Calculated properties

CrCaO₄ (I4₁/amd), Liᵢ | r2SCAN | lattice volume expansion due to a single lithium interstitial: 4.0 Å³ | change in total magnetization of the cell upon insertion of one Li atom: 0.97 μ_B